wurtzite GaN (P63mc), Cd on Ga's site next to P on N's site, charge 0, spin 1/2, about Cs symmetry, nucleus: Ga with 3 N at 1.92 to 1.93 Å and 1 P at 2.23 Å, 2.23 Å from the atom with the most spin; DD-PBE0 on HSE06 geometries; quadrupole coupling eQVzz/h of ⁶⁹Ga 13.5 MHz; net spin on the atom (in its Voronoi cell) 0.006 electrons